r2SCAN run on ZnAl2O4 spinel (space group Fd-3m), (100)-oriented surface finished: ionization energy = 6.1 eV
HSE06 run on monoclinic KMnMoO4F (space group C2/c) finished: calculated least direct gap = 3.55 eV, calculated band gap with spin-orbit coupling = 3.53 eV
r²SCAN+rVV10 run on monoclinic FeInIrS5 (space group C2/m) finished: density = 5.54 g/cm³, energy above competing phases = 96 meV/atom, cohesive energy = 4.34 eV/atom
r2SCAN run on tetragonal Sr2Nb5O9 (space group P4/mmm) finished: formation energy = -2.8 eV per atom
r²SCAN+U run on GaTiIrO5 (space group Cc) finished: formation energy = -2.1 eV per atom
r²SCAN+rVV10 run on Ag5AlS4 (space group P-421m) finished: density = 5.70 g/cm³, energy above competing phases = 19 meV/atom, cohesive energy = 3.60 eV/atom
r2SCAN run on orthorhombic Mn3CuPo4 (space group Pccm), (010)-oriented surface, no spin finished: surface energy = 0.1 J/m²
r2SCAN run on tetragonal KTiCd5 (space group P4/nmm) finished: formation energy = 0.0 eV per atom
r²SCAN+rVV10 run on HfSnSe3 (space group R-3), (0001) surface finished: ionization energy = 4.6 eV
r2SCAN run on LiBC (space group F-43m) finished: density = 2.63 g/cm³, energy above competing phases = 614 meV/atom, cohesive energy = 4.96 eV/atom
r²SCAN+rVV10 run on rhombohedral Ni4AlPSe4 (space group R3m) finished: volume = 17 Å³ per atom
r²SCAN+U run on triclinic Mg2WO5 (space group P-1), no spin finished: formation energy = -2.7 eV per atom
HSE06 run on monoclinic Na2HgZrO4 (space group P2/c) finished: calculated least direct gap = 3.36 eV, density = 6.26 g/cm³
r2SCAN run on monoclinic Mn5NiSi6 (space group P2_1) finished: largest atomic moment = 2.21 μB, magnetisation = 0.00 T, size of the spin polarisation at Fermi level = 0.00 %, lead of parallel spins over the best other order = -7 meV per magnetic atom
r2SCAN run on Mg4Ti3VN8 (space group P63/mmc) (remark: the magnetic order is undecided) finished: largest atomic moment = 0.85 μB, magnetisation = 0.08 T, size of the spin polarisation at Fermi level = 62 %, lead of parallel spins over the best other order = 0.0 meV per magnetic atom
r2SCAN run on orthorhombic CuV8O20 (space group Amm2) (remark: the magnetic order is undecided) finished: largest atomic moment = 0.19 μB, magnetisation = 0.03 T, size of the spin polarisation at Fermi level = 96 %, lead of parallel spins over the best other order = 0.5 meV per magnetic atom
r²SCAN+rVV10 run on triclinic Si3S7 (space group P-1) finished: volume = 25 Å³ per atom
r2SCAN run on orthorhombic ScZr3N5 (space group Cmcm) finished: formation energy = -1.9 eV per atom
r²SCAN+rVV10 run on triclinic W4Sb2Se11 (space group P1) finished: magnetic moment = 0.0 μB per atom
HSE06 run on orthorhombic NaAgMoO4 (space group Imma) finished: calculated least direct gap = 4.14 eV, calculated band gap with spin-orbit coupling = 3.93 eV, density = 4.85 g/cm³, energy above competing phases = -1 meV/atom
r2SCAN run on monoclinic Nb3N2 (space group C2/m) finished: formation energy = -1.1 eV per atom
r²SCANh run on orthorhombic BaZrSe3 (space group Pnma) finished: formation energy = -2.0 eV per atom
r2SCAN run on Rh7IrAl8 (space group Pm-3m), (321) surface finished: surface energy = 2.3 J/m²
r2SCAN run on Fe6AlSn (space group P-6m2) finished: bulk modulus = 138 GPa
r2SCAN run on tetragonal GeRuSiO6 (space group P-42_1m) finished: magnetic moment = 0.0 μB per atom
r2SCAN run on Sr4CaSi2 (space group Pbam) finished: formation energy = -0.3 eV per atom
r2SCAN run on monoclinic Sr2MgAlN3 (space group P2_1/c) finished: calculated least direct gap = 1.36 eV
r²SCAN+rVV10 run on tetragonal Rh5As2 (space group P4/nmm) finished: formation energy = -0.4 eV per atom
r²SCAN+rVV10 run on orthorhombic CuNi4Se5 (space group Pmma) finished: volume = 17 Å³ per atom
r²SCAN+rVV10 run on monoclinic BiTi2O6 (space group C2/c) finished: calculated band gap = 2.5 eV
r2SCAN run on cubic BaTcO3 (space group Pm-3m) finished: calculated least direct gap = 1.45 eV
r²SCAN+D4 run on rhombohedral La3PtBi2Sb (space group R3m) finished: volume = 32 Å³ per atom